| Compound | Case | Theory | Remark | Core-level In 3d binding-energy shift (relative to its element's mean in the defect-free film) [eV] |
|---|---|---|---|---|
| amorphous InGaZnO4 (cooled at 3 K/ps) | In atom (with a share of the trapped electrons; neighbours O at 2.18, 2.19, 2.30, 2.30 and 2.32 Å; nearest metal Ga at 3.15 Å; 3.68 Å from the defect) at interstitial H (charge -1; as a hydroxyl; nearest metals Ga at 2.4 Å, In at 2.5 Å, In at 2.8 Å, In at 3.2 Å and Zn at 3.3 Å) | HSE06 ΔSCF on r²SCAN geometries | not checked against measurements; a learned potential made the glass; it may ionize in a larger cell; metals trap two of the electrons, and in HSE06 such forms are almost never as stable as charge +1; includes a lasting rearrangement of the glass; without the cell's charged background, about 0.2 eV higher per unit of positive charge | -1.46 |